First-principles data

* Si vacancy near the HfO2/Si(001) interface, 3.0 Å into the Si from interface 2, the lower (001) face of Si against HfO2, at a site bonded to 4 Si: TASK (remark: one site in one model; shallow levels aren't counted; a broken-symmetry spin state) stable charge state at the Si VBM 0.00 e, defect charge state with the Fermi level at the Si conduction band edge -1 e
* Si vacancy with added H near the interface of HfO2/SiO2 on Si(001), at a depth of 3.0 Å in Si, measured from interface 1 between its upper (001) face and SiO2: HSE06 hybrid DFT (remark: one site in one model; shallow levels aren't counted) stable charge state at the Si VBM 1 e, defect charge state with the Fermi level at the Si conduction band edge -1 e
* interstitial O near the interface of SiO2 on Si(001) under 1.5% biaxial tension, 5.1 Å into the amorphous SiO2 from interface 2, bonded to 1 O + 1 Si at charge 0, bonded to 2 Si at charge -2: HISS (remark: one site in one model; shallow levels aren't counted; the defect moves or rebonds away from this site; its depth differs with its charge) stable charge state at the Si VBM 0.00 e, defect charge state with the Fermi level at the Si conduction band edge -1 e